Simulation summary

Formula; Symmetry; Case; Functional; Remark; E_surf [J m⁻²]
titanium disilicide; #141; (0 0 1) slab; r2SCAN; -; 1.80
Ca3ZnO; Pm-3m; (110) surface; PBEsol; -; 0.71
ordered Hf0.5Ti0.5O2; #13; (1 1 1) slab; r2SCAN; -; 1.37
Be4 Co2 Ni3 Si2; #71; (1 1 2) slab; r2SCAN; -; 2.31
Ge2 Ir2 Lu1; #129; (1 1 3) slab; r2SCAN; -; 1.46
Pt3 W1; #12; (1 0 -1) slab; r2SCAN; -; 2.52
La2Pd6Si; R-3m; (10-11) surface; r2SCAN; -; 1.12
Ge1 Ni2 Zn1; #225; (3 3 1) slab, no spin; r2SCAN; -; 1.29
BaCu5Si3; Cmcm; (001) surface; r2SCAN; -; 1.16
Co1 Ge1 Mo1; #216; (1 0 0) slab; r2SCAN; -; 2.01
Ir3 O14 Pb5; #166; (10-11) slab; r2SCAN; -; 0.86
Na1 Nd1 Se2; #166; (10-14) slab; r²SCAN+rVV10; -; 0.53
Cu1 Pt8; #139; (4 1 1) slab; r2SCAN; -; 1.86
Ag1 Cs2 Te4 V1; #70; (0 1 3) slab; r²SCAN+rVV10; -; 0.24
Bi2 Cu1 Nd1; #129; (0 0 1) slab; r²SCAN+rVV10; -; 0.95
Ca1 O6 Te1 Zr1; #149; (0001) slab, another cut; r2SCAN; may be polar; 1.83
ordered MgIn0.5Ga0.5I3; #11; (1 0 -3) slab; r²SCAN+rVV10; -; 0.20
Ir1 Mg1 Os1 Ta1; #216; (1 1 0) slab; r2SCAN; -; 2.78
Sc2PbC MAX phase; -; (10-13) slab; r2SCAN; -; 1.41
NiBe; Pm-3m; (100) surface, no spin; r2SCAN; -; 2.80
Mo3GaSi5; Fmm2; (131) surface; r2SCAN; -; 2.32
ordered HfPtSn0.5Ge0.5; #160; (10-14) slab; r²SCAN+rVV10; may be polar; 2.27
Bi4 Ni3 Rh3 Sb2 Y6; #25; (1 2 0) slab, no spin; r2SCAN; -; 1.17
Hf2 In1 S6 Sb1; #162; (0001) slab; r2SCAN; may be polar; 0.16
H3 Mg46 N31; #1; (1 -1 0) slab; r2SCAN; may be polar; 1.36
Ag1 Al1 Te4 Zn2; #121; (1 1 0) slab; r2SCAN; -; 0.33
Bi1 F5 In2 O2; #62; (1 3 1) slab; r²SCAN+rVV10; perhaps lowered by a distortion; 0.81
Cd2 Cu1 In1 Se4; #8; (3 1 -1) slab; r²SCAN+rVV10; -; 0.53
perovskite potassium tantalum oxide; -; (3 1 0) slab; r²SCAN+rVV10; -; 1.34
Pt7 Te1; #225; (1 0 0) slab; r²SCAN+rVV10; -; 1.00
BaHgTe2; P21/c; (101) surface; r²SCAN+rVV10; -; 0.38
Re3 W1 Zr2; #148; (11-20) slab; r2SCAN; -; 2.86